Simulation summary

Li2CoRhO4 in C2/m by DFT-PBE => minimum first-shell distance around Li 2.091 Å, longest Li bond length in the first coordination shell 2.281 Å
NaLiC2 in C2/c by DFT-PBE => minimum first-shell distance around Li 2.207 Å, longest Li bond length in the first coordination shell 2.402 Å
Li3Al2 in R-3m, +1% biaxial strain in the (0001) plane by DFT-PBEsol (remark: doubtful) => minimum first-shell distance around Li 2.738 Å
Li6SbBi in R-3m, -0.5% biaxial strain in the (0001) plane by DFT-r2SCAN (remark: doubtful) => minimum first-shell distance around Li 2.824 Å